Q: What does HSE06 on r²SCAN+rVV10 geometries give for an m-HfO2 (100) slab in vacuum (P21/c, 6 cation layers) (with 1 NH3 taken up on each face per 27 Å² cell) (remark: this method missed its lab check; sensitive to the arrangement of H; the k-mesh can miss a band edge)?
A: The bulk-referenced ionization potential (average of the two surfaces) is 6.56 eV.

Task: estimate the one-shot HSE06 on r²SCAN+rVV10 orbitals and geometries result for a vacuum-separated Hf0.5Zr0.5O2 (001) slab containing 6 cation planes and constructed from the non-centrosymmetric orthorhombic structure (space group Pca2_1) (polar axis c, Hf and Zr in alternate planes, at +1.5% biaxial strain, with 1 × (OH⁻ added on the positive face and H⁺ added on the negative face) per 27 Å² cell) (remark: not checked against measurements; sensitive to the arrangement of H; the k-mesh can miss a band edge).
Answer: surface ionization energy at the positive end of the polarization 7.44 eV, VBM depth below the vacuum level of the negative polar face 7.09 eV, EA of the positively polarized surface 2.24 eV, electron affinity (negative polarization face) 1.90 eV and calculated band gap (counting any surface states) 5.20 eV

Q: What does one-shot HSE06 on r²SCAN+rVV10 orbitals and geometries give for a free-standing (111) film of 5 cation layers cut from polar orthorhombic (Pca21) ZrO2 (polar axis c, with 1 × (O replaced by N on the positive face and O replaced by F on the negative face) per 46 Å² cell) (remark: not checked against measurements; the k-mesh can miss a band edge)?
A: The surface ionization energy at the positive end of the polarization is 7.32 eV, the VBM depth below the vacuum level of the negative polar face is 7.63 eV, the EA of the positively polarized surface is 2.06 eV, the electron affinity (negative polarization face) is 2.37 eV and the calculated band gap (counting any surface states) is 5.27 eV.